1. TmIr (Pm-3m), (221) surface: r2SCAN meta-GGA surface energy 1.9 J/m2
2. triclinic Al7 O32 Rh1 Ru8 (P-1): r2SCAN meta-GGA (remark: the magnetic order is undecided) net magnetic moment 0.0 μB/atom
3. monoclinic C3 Ta2 Ti2 (C2/m): r2SCAN meta-GGA elongation of the equilibrium shape 1.02, flatness of the equilibrium shape 1.05, share of the equilibrium shape on its main form of face 63.6 %, mean surface energy of the equilibrium shape 2.20 J/m², formation energy of a 5 nm particle -0.637 eV per atom, sphericity of the equilibrium shape 0.83
4. rhombohedral As1 Cu1 Ge1 Se1 (R3m): r2SCAN+rVV10 volume 21 Å³/atom
5. orthorhombic Mg1 S2 Y4 (Cmcm): r2SCAN+rVV10 (remark: the magnetic order is undecided) net magnetic moment 0.1 μB/atom
6. orthorhombic Bi2 O5 Sr2 (Pnma): the study of doping limits (r2SCAN, against HSE06's band edges) p-type doping limit above the valence-band top 0.50 eV
7. monoclinic B1 Mo1 Nd1 O6 (010) surface (P2_1/c): r2SCAN meta-GGA (remark: perhaps lowered by a distortion) surface energy 0.7 J/m2
8. Sc2Se3 (Fddd), (102) surface: r2SCAN meta-GGA surface energy 0.6 J/m2